Simulation summary

[r2SCAN] Cu3Ir2Pt (P-6m2): volumetric mass density = 15.98 g/cc, mean distance to the closest neighbouring atom = 2.642 angstrom, unit-cell edge length a = 2.674 angstrom, lattice parameter c = 12.93 angstrom, average distance from the Ir site to its 12 nearest neighbors = 2.656 angstrom
[PBEsol] Cs2AuI (Fm-3m): lowest ω_opt(Γ) (< 0 if imaginary) = 35.60 cm⁻¹, ⟨ε∞⟩ = 4.250, long-wavelength index of refraction (isotropic average) = 2.062, optical anisotropy Δn (ne − no) = 0.000